When the reaction O-Hf(C5H5)2Me* + H2O → O-Hf(C5H5)2(OH)* + CH4 (co-reactant's ligand exchange; following O-H* + HfCp2Me2 → O-Hf(C5H5)2Me* + CH4; the grafted Hf is bonded to one O of the surface) on α-cristobalite SiO₂(101) with 4.9 Q3 silanols (single Si-OH) per nm² (1.63 nm² surface cell) is calculated with transition-state theory on rev-vdW-DF2//r2SCAN+rVV10 (remark: r2SCAN+rVV10 missed its lab check on barriers; the saddle may be that of another motion), the log₁₀ of the rate of crossing the barrier from the gas, per free site, in s⁻¹, at p = 1 Torr and T = 100 °C is -2.8, the log₁₀ of the rate of crossing the barrier from the gas, per free site, in s⁻¹, at p = 1 Torr and T = 200 °C is -1.8, the log₁₀ of the rate of crossing the barrier from the gas, per free site, in s⁻¹, at p = 1 Torr and T = 300 °C is -1.2, the log₁₀ of the rate of crossing the barrier from the gas, per free site, in s⁻¹, at p = 1 Torr and T = 400 °C is -0.7, the lg(k/s⁻¹), adsorbed state → TS, at 100 °C is 0.5 and the lg(k/s⁻¹), adsorbed state → TS, at 200 °C is 3.2. We ran transition-state theory on HSE06-D3(BJ)//r2SCAN+rVV10 on the etch step Br2(g) → Br (on a further Ge) + Br (on the site's own Ge), with the surface's Ge-Ge and Ge-Ge (the named bond) parted (the first reaction of Br2 near the Ge-Ge back bond of (*Ge)2GeBr2; once the site has reacted with 1 HBr) on Ge(111) capped by a monolayer of H, one on each topmost Ge (1.25 nm² surface cell) (remark: r2SCAN+rVV10 missed its lab check on barriers; a lower path may exist; another bond may react more easily) and found that its log10 of the rate per vacant site in s⁻¹ for barrier crossing from the gas phase, 1 Torr and 25 °C is -5.1, its log10 of the rate per vacant site in s⁻¹ for barrier crossing from the gas phase, 1 Torr and 250 °C is -1.9, its log10 of the rate per vacant site in s⁻¹ for barrier crossing from the gas phase, 1 Torr and 600 °C is 0.0, its log10 of the rate coefficient in s⁻¹ for crossing the activation barrier from the adsorbed state, 25 °C is -2.7, its log10 of the rate coefficient in s⁻¹ for crossing the activation barrier from the adsorbed state, 250 °C is 4.0 and its log10 of the rate coefficient in s⁻¹ for crossing the activation barrier from the adsorbed state, 600 °C is 7.5. When the etch step F2(g) → F (on a further Ge and a further Si) + F (on the site's neighbour Si), with the surface's Ge-Si parted (the first reaction of F2 near the Ge-Si dimer bond of (*Ge)(*Si)(*SiF)GeF) on F-terminated Si₀.₅Ge₀.₅(100)-(2×1) with one F per dimer atom (at a site with one Ge that starts bonded to F at 1.75, Si at 2.40, Si at 2.47 and Ge at 2.44 Å, 1.22 nm² cell) is calculated with transition-state theory on RPBE//r2SCAN+rVV10 (remark: r2SCAN+rVV10 missed its lab check on barriers; another bond may react more easily; one random arrangement of the alloy; the saddle may be that of another motion), the base-10 logarithm of the reaction rate in s⁻¹ per unoccupied site, starting from the gaseous reactant at 1 Torr and 25 °C is 0.7, the base-10 logarithm of the reaction rate in s⁻¹ per unoccupied site, starting from the gaseous reactant at 1 Torr and 250 °C is 2.0 and the base-10 logarithm of the reaction rate in s⁻¹ per unoccupied site, starting from the gaseous reactant at 1 Torr and 600 °C is 2.8. We ran transition-state theory on rev-vdW-DF2//r2SCAN+rVV10 on the reaction O-TaCl4* + H2O → O-TaCl3(OH)* + HCl (co-reactant's ligand exchange; following O-H* + TaCl5 → O-TaCl4* + HCl; the grafted Ta is bonded to one O and two OH of the surface) on hydroxylated α-Al₂O₃ (0001) with a bridging OH density of 15.3 nm⁻² (1.37 nm² supercell) (remark: r2SCAN+rVV10 missed its lab check on barriers; a higher saddle may lie on the way; a lower path may exist) and found that its base-10 logarithm of the forward reaction rate (s⁻¹ per vacant site) for the gaseous reactant at 1 Torr and 100 °C is -1.8, its base-10 logarithm of the forward reaction rate (s⁻¹ per vacant site) for the gaseous reactant at 1 Torr and 200 °C is -1.0, its base-10 logarithm of the forward reaction rate (s⁻¹ per vacant site) for the gaseous reactant at 1 Torr and 300 °C is -0.5, its base-10 logarithm of the forward reaction rate (s⁻¹ per vacant site) for the gaseous reactant at 1 Torr and 400 °C is -0.2, its log10(k_f/s⁻¹) at 100 °C starting from the adsorbed pre-reaction complex is -0.3 and its log10(k_f/s⁻¹) at 200 °C starting from the adsorbed pre-reaction complex is 2.3.